Calculated properties

We ran RPBE on Cu3Cr surface alloy on Cu(111), confined to the top layer (remark: the added element's arrangement is assumed) and found that its WF is 4.41 eV.